First-principles data

Within r²SCAN, RuRh4Pt7 in P-3m1 is found to have a net magnetization of 0.00 μB per atom.